formula  symmetry  case  theory  remark  result
amorphous H<sub>12</sub>Si<sub>108</sub> (a-Si:H, 10 at.% H)  -  reaction Si-Si + NH3 → Si-NH2 + H-Si of one molecule with one Si-Si bond, at one representative 2.36 Å bond, attacked Si coordinated to 4 Si, leaving Si coordinated to 4 Si at 88°, 102° and 111° to that bond  r2SCAN on r2SCAN+rVV10 geometries  barely checked against measurements; a learned potential made the glass; other bonds change too; some cells of the glass have a lower form; probably about 0.2 eV too low, to judge by coupled cluster on molecules; a higher saddle may lie on the way  E(TS) − E(free molecule) − E(empty glass) 3.58 eV
gas-phase reaction SiHMe(OEt)2 → SiHMe(OH)(OEt) + C2H4  -  -  transition-state theory on CCSD(T)//PBE0-D3(BJ)  not checked against measurements  base-10 logarithm of the high-pressure limiting rate constant (in s⁻¹) at 200 °C -16.3; base-10 logarithm of the high-pressure limiting rate constant (in s⁻¹) at 300 °C -11.1; base-10 logarithm of the high-pressure limiting rate constant (in s⁻¹) at 400 °C -7.4
amorphous In-Ga-Zn oxide (In:Ga:Zn = 1:2:1)  -  O atom (bonded to 1 In, 2 Ga and 1 Zn; 3.19 Å from the defect) at an O vacancy holding one H (charge -1; as H on metal; the missing O was bonded to 1 In, 2 Ga and 1 Zn; nearest metals Ga at 1.8 Å, In at 2.0 Å, In at 2.2 Å, Zn at 2.5 Å and In at 3.2 Å)  HSE06 on r2SCAN geometries  such values missed their lab check; a learned potential made the glass; the structure isn't a minimum in HSE06; metals trap two of the electrons, and in HSE06 such forms are almost never as stable as charge +1  ¹⁷O quadrupolar coupling constant C_Q 2.20 MHz
NH<sub>3</sub> on fluorinated β-Ga<sub>2</sub>O<sub>3</sub>(010) (2.9 terminal F and 8.7 bridging F per nm²)  -  associative (non-dissociative) adsorption at 0.73 nm⁻²  HSE06-D3//r2SCAN+rVV10  not checked against measurements; the surface is metastable, as it has a lower form; a bond of the surface opens  E<sub>slab</sub>+ads − E<sub>slab</sub> − E<sub>ads</sub>,free -2.16 eV
HfZrO<sub>4</sub>  No. 7  carbon–silicon complex (C<sub>O</sub>–Si<sub>Hf</sub>), alloy with ordered site occupancies, energetically preferred defect structure taken separately for each charge  DFT-HSE06  the supercell may bias an open shell's anisotropy; its two charges lie on unlike sites or axes; not checked against measurements  (+1/-2) charge transition level above the VBM at +1.5% hydrostatic volume change 3.493 eV; (+1/-2) charge transition level above the VBM at -1% strain under uniaxial stress along [100] 3.523 eV; (+1/-2) charge transition level above the VBM at +1% strain under uniaxial stress along [100] 3.519 eV
alpha-GaN  -  calcium–hydrogen complex (Ca<sub>Ga</sub>–H<sub>i</sub>), spin-polarized, total moment 1 μB at charge state +1 and 0 μB at charge state 0  HISS  such values missed their lab check  Franck–Condon shift d<sub>FC</sub> in charge state +1, from the geometry of charge state 0 0.69 eV; Huang–Rhys factor S for relaxation in charge state +1 from the geometry of charge state 0 18; effective harmonic phonon energy of the q = +1 potential energy curve in the +1/0 configuration coordinate diagram 34 meV; Franck–Condon shift d<sub>FC</sub> in charge state 0, from the geometry of charge state +1 0.77 eV; Huang–Rhys factor S for relaxation in charge state 0 from the geometry of charge state +1 19; effective harmonic phonon energy of the q = 0 potential energy curve in the +1/0 configuration coordinate diagram 37 meV
monoclinic ZrO<sub>2</sub>  No. 14  tungsten-on-zirconium substitution, ground-state structure at each charge state q  DD-r2SCAN  not checked against measurements  Ω<sub>rel</sub> at q = 0 -3.2 Å3
4H-SiC  P63mc  P on C's site next to interstitial C, 4H polytype, charge +1, on the C site with 4 Si at 1.89 Å, atom: C with 1 C at 1.48 Å, 2 Si at 1.80 to 1.89 Å and 1 P at 1.87 Å, part of the defect  DFT-r2SCAN  -  net Bader charge on C in the ground state -1.57 e
a single Ru adatom on Ir(111) under 1.5% of biaxial tension  -  -  DFT-PBEsol  not checked against measurements; functionals disagree on its spin  hopping diffusion barrier E<sub>hop</sub> along the lowest-barrier direction 0.500 eV
h-BN on monolayer MoS2  -  Mo atom (bonded to 6 S at 2.39 Å; 3.1 Å into the monolayer MoS2 from the interface) in a stack  HSE06 ΔSCF on HSE06+D3(BJ) geometries  atoms' shifts narrowly missed their lab check; one small model of the interface  core-level Mo 3d binding-energy shift (relative to the mean line inside the monolayer MoS2) 0.00 eV
the gas-phase reaction Ti(OtBu)4 + H2S → Ti(OtBu)3(SH) + tBuOH  -  -  transition-state theory on ωB97M(2)//PBE0-D3(BJ)  not checked against measurements; the saddle lies below the separated products; the barrier from the reactants' complex may be much higher  common logarithm of the pseudo-unimolecular rate constant in s⁻¹ at 200 °C with the co-reactant at 100 Pa -2.6; common logarithm of the pseudo-unimolecular rate constant in s⁻¹ at 300 °C with the co-reactant at 100 Pa -1.9; common logarithm of the pseudo-unimolecular rate constant in s⁻¹ at 400 °C with the co-reactant at 100 Pa -1.4
InAs (F-43m) with Ge on 3.7% of the In sites (6.6×10²⁰ cm⁻³)  -  periodic array of neutral dopants, at the undoped r2SCAN+rVV10 lattice, no spin-orbit coupling  DFT-r2SCAN  not checked against measurements  Fermi energy measured from the bottom of the conduction band for rigid filling of the undoped host bands with as many electrons 1.344 eV; DOS(E<sub>F</sub>) of the pristine host under equivalent rigid-band electron doping 3.5e+21 per eV per cm³
amorphous In-Ga-Zn oxide (In:Ga:Zn = 2:1:1)  -  In atom (bonded to 5 O; 2.03 Å from the defect) at an O vacancy (charge +2; the missing O was bonded to 1 In, 1 Ga and 2 Zn; nearest metals Zn at 1.9 Å, Ga at 2.0 Å, In at 2.0 Å, Zn at 2.7 Å and Zn at 3.7 Å)  DFT-r2SCAN  such values missed their lab check, which had only other elements; a learned potential made the glass; includes a lasting rearrangement of the glass  indium-115 quadrupolar coupling C_Q 223 MHz; EFG tensor asymmetry 0.72
gas-phase dissociative electron attachment e⁻ + Ta(NEt2) → Ta + NEt2⁻  -  -  r2SCAN-D4//ωB97X-D3(BJ)  not checked against measurements; an atom's spin-orbit lowering may be too small  reaction threshold energy from thermochemistry at 0 K 3.05 eV
the gas-phase dissociative ionization e⁻ + ICl → I⁺ + Cl + 2 e⁻  -  -  r2SCAN-D4//ωB97X-D3(BJ)  not checked against measurements  reaction threshold energy from thermochemistry at 0 K 12.49 eV
ZrO<sub>2</sub> (polar orthorhombic, No. 29) doped with Ca and Nb on 3.12% and 6.25% of the cation sites respectively  -  cell and ions relaxed to zero stress, single Zr<sub>29</sub>Nb<sub>2</sub>CaO<sub>64</sub> SQS cell  DFT-PBEsol  not checked against measurements  bulk modulus K (VRH) 200 GPa; modulus of rigidity (Hill average) 100 GPa
gas-phase reaction SnMe3(SMe) → SnMe3 + SMe  -  -  r2SCAN-D4//PBE0-D3(BJ)  not checked against measurements  bond dissociation enthalpy, ΔH_298 284.5 kJ/mol
Si–O bond scission in Si(OH)<sub>3</sub>-OSi(OH)<sub>3</sub>, a molecular model of SiO<sub>2</sub>, via acidic hydrolysis with H<sub>3</sub>O⁺ in water  -  2 added explicit waters, c(etchant) = 1 mol/L, along the associative path  r2SCAN-D4/SMD//B3LYP-D4  this method missed its lab check; in ωB97M-V/SMD it lies below a neighboring minimum, so is no barrier from that side; probably too high, as the hydronium must stay beside the bond  Gibbs free energy difference ΔG at 25 °C of transition state 1 (Si-O formation accompanied by H transfer) with respect to the sum of the isolated reactants 73.0 kJ/mol
aqueous half-reaction [MoOF5]⁻ + e⁻ ⇌ [MoOF5]²⁻  -  -  r2SCAN-D4/SMD//B3LYP-D4 with no outer waters and a literature proton hydration energy  the same calculation in ωB97M-V/SMD missed its lab check; the method's mean absolute error on like measurements is 0.26 V  standard reduction potential vs. SHE 0.10 V
self-trapped holes (a peroxide at charge +2) in amorphous In-Ga oxide (In:Ga = 1:5)  -  on atoms within a few Å of an O site at the top of the valence band, originally bonded to Ga at 1.82 Å, Ga at 2.07 Å, In at 2.08 Å  HISS  a learned potential made the glass; not checked against measurements, and a related check on crystals missed; a single hole may be bound too weakly; one site in one model; a lower form of another sort isn't counted  effective electron correlation energy (U) -0.39 eV
Li + Ne system (two neutral atoms in free space)  -  lowest state found, φ defined by V(r) = (Z_1Z_2e²/4πε_0r)φ(r)  scalar-relativistic r2SCAN  not checked against measurements  screening function at an interatomic distance of 2 Å 0.000830; screening function at an interatomic distance of 2.2 Å 0.000677; screening function at an interatomic distance of 2.4 Å 0.000564; screening function at an interatomic distance of 2.6 Å 0.000452; screening function at an interatomic distance of 2.8 Å 0.000335
clean Si(001)-(2×1) with a top layer of Sb  -  reaction Sn (adatom) + Sb (top layer) → Sn (top layer) + Sb (adatom) (an adatom's exchange into the top layer), surface supercell of 2.36 nm²  r2SCAN+rVV10  the path was followed in a higher electronic state  ΔZPE of reaction 0.01 eV
beta-Si<sub>3</sub>N<sub>4</sub>  -  interstitial boron  DD-RSH-CAM  a lower state may be missing; the guest may have taken a host atom's site; this method missed its lab check  (+/2+) charge transition level above the VBM 2.63 eV; (+/2+) charge transition level below the CBM 4.25 eV; (3-/0) charge transition level above the VBM 4.77 eV; (3-/0) charge transition level below the CBM 2.11 eV
amorphous InGaZnO_x (In/Ga/Zn molar ratio 3/1/2)  -  24 Zn atoms, defect-free, melt-quenched sample 7  DFT-r2SCAN  such values missed their lab check; a learned potential made the glass  mean abs(C_Q) of Zn-67 over all sites 20.8 MHz; magnitude of the ⁶⁷Zn quadrupole coupling constant C_Q averaged over the 18 atoms with 4 O nearest neighbors 19.9 MHz; magnitude of the ⁶⁷Zn quadrupole coupling constant C_Q averaged over the 5 atoms with 5 O nearest neighbors 18.9 MHz
amorphous oxide of In and Ga in the atomic ratio 3:1  -  Ga atom (neighbours O at 1.80, 1.85, 1.88 and 1.89 Å; nearest metal In at 2.96 Å; 2.99 Å from the defect) at an O vacancy (charge +2; the missing O was bonded to 2 In and 1 Ga; nearest metals In at 2.4 Å, In at 2.5 Å, Ga at 3.0 Å, In at 3.2 Å and Ga at 3.4 Å)  LAK ΔSCF on r2SCAN geometries  not checked against measurements; a learned potential made the glass; without the cell's charged background, about 0.2 eV higher per unit of positive charge  Ga 2p core-level binding energy shift relative to the Ga average in the defect-free film 0.19 eV
Zn-Ge co-doped wurtzite GaN with 4.17% Zn and 4.17% Ge on the cation sites  -  fully relaxed, single Ga<sub>44</sub>Zn<sub>2</sub>Ge<sub>2</sub>N<sub>48</sub> SQS, single domain  DFT-HSE06  the same calculation in r2SCAN+rVV10 missed its lab check  33 component of the piezoelectric strain tensor d 2.6 pm/V; 31 component of the piezoelectric strain tensor d -1.3 pm/V; 15 component of the piezoelectric strain tensor d -2.9 pm/V; d33,f (clamped film, along c) 1.92 pm/V
the gas-phase dissociation CFClBr⁻ → CFCl + Br⁻  -  -  ωB97M-V//ωB97X-D3(BJ)  not checked against measurements  reaction energy for dissociation at 0 K 0.72 eV
amorphous SiO<sub>2</sub> with 4.1 OH per 100 Å² of surface  -  reaction O-[C4H12NSi]* + WCl5 → O-WCl4* + [C4H12NSi]Cl at a full inhibitor layer of bis(dimethylamino)dimethylsilane (bound by SiMe2(NMe2)2 + H* → SiC4H12N* + C2H7N; 2.1 per nm²), 1.45 nm² periodic slab, gas held at 10 Pa  transition-state theory on HSE06-D3(BJ)//r2SCAN+rVV10  not checked against measurements; one patch of a glass that a learned potential made; the slab has a lower form; with estimated vibrations  base-10 logarithm of the per-site net rate in s⁻¹ at 250 °C, assuming no competing reactions -19.8; base-10 logarithm of the per-site net rate in s⁻¹ at 400 °C, assuming no competing reactions -15.4; base-10 logarithm of the per-site net rate in s⁻¹ at 550 °C, assuming no competing reactions -12.6
monoclinic (P21/c) Hf0.5Zr0.5O2 with Bi on 12.5% of the cation sites and compensating vacancies on 3.12% of the O sites  -  stress-free, one quasi-random Hf14Zr14Bi4O62 cell  DFT-PBEsol  not checked against measurements  mean electronic dielectric constant 5.28
diffusion of the interstitial N along the Σ5 (310)[001] symmetric tilt grain boundary in L12 Al3Sc  -  -  DFT-r2SCAN  not checked against measurements  segregation energy referenced to the identical defect in bulk Al<sub>3</sub>Sc (negative values favor segregation) -1.17 eV
dissociative electron attachment to gas-phase Ru(C<sub>2</sub>H<sub>4</sub>)(CO)<sub>4</sub> producing Ru(CO)<sub>4</sub>⁻ and C<sub>2</sub>H<sub>4</sub>  -  -  B2GP-PLYP-D3(BJ)//ωB97X-D3(BJ)  not checked against measurements  reaction threshold energy from thermochemistry at 0 K -0.71 eV
dissociative ionization of gas-phase BiH<sub>2</sub> by electron impact to give BiH⁺ + H + 2e⁻  -  -  r2SCAN-D4//ωB97X-D3(BJ)  not checked against measurements  reaction threshold energy from thermochemistry at 0 K 10.37 eV